Computed values

tetragonal TiAgCo2 (P4/mmm)
functional: DFT (PBEsol)
mean atomic volume: 12.6 A^3/atom